{"formula": "Nb5SiB2 T2 phase", "xc": "DFT (r2SCAN)", "shear modulus G [GPa]": 157, "Young's modulus (Y) [GPa]": 384}